Simulation summary

formula & symmetry & functional & result \\
\hline
Sr₈Rh₃IrO₁₆ & I4̄ & DFT-r2SCAN & N(E_F) 0.33 per eV per atom \\
HfSe & Pnma & DFT-r2SCAN & theoretical SOC-corrected band gap 0.00 eV \\
Ca₂Zn₄GaAl₃ & P4̄m2 & DFT-r2SCAN & reflectance at 450 nm 53 %; reflectance at 550 nm 60 %; reflectance at 633 nm 55 %; reflectance at 650 nm 54 % \\
C₂₈H₃₄ & P1̄ & r2SCAN+rVV10 shifted to the HSE06 gap & direct absorption edge (α = 1 μm⁻¹) 3.92 eV; theoretical absorption onset relative to the band gap 0.06 eV; direct absorption edge (α = 10 μm⁻¹) 3.92 eV; direct absorption coefficient at 589 nm 0.00 per μm; photovoltaic efficiency limit of a 0.5 μm film from direct optical transitions 0.1 % \\
Ti₄IrN₂ & Cmcm & DFT-r2SCAN & avg. Im ε_inter for λ from 800 to 2500 nm 35 \\
LaAgAs & P6₃/mmc & DFT-r2SCAN & magnetic moment per atom 0.11 μ_B/atom \\
Rb₃K₂CuAs₂ & R3̄m & r2SCAN+rVV10 & magnitude of C_Q(Cu) 52.2 MHz; highest Cu NQR frequency 26.1 MHz; arsenic electric field gradient (V_zz) -0.062 ×10²¹ V/m²; EFG asymmetry parameter η at the As site 0.00; magnitude of C_Q(As) 0.465 MHz; highest As NQR frequency 0.232 MHz \\
Ba₃(CN₂)₂ & Immm & DFT-r2SCAN & CIELAB lightness L* 64; CIELAB a* -2; CIELAB b* 15; C* value in CIELAB color space 15 \\